Computed values

| Compound | Space group | Functional | Result |
|---|---|---|---|
| monoclinic Ga3BNAs3 | Cm | r2SCAN | DOS near E_F (about ±0.2 eV) 0.056 states/eV per atom |
| rhombohedral RuPt2AgIr4 | R-3m | PBEsol | magnetic moment per atom 0.24 Bohr magnetons per atom |
| rhombohedral LiAg2PCl6 | R3 | PET-MAD-S 1.6 (machine-learned potential) | atomic volume 32.9 Å³ per atom |
| rhombohedral CaInSeS | R3m | LDA | DOS near E_F (about ±0.2 eV) 0.672 states/eV per atom; average Fermi velocity 2.500 10⁵ m/s |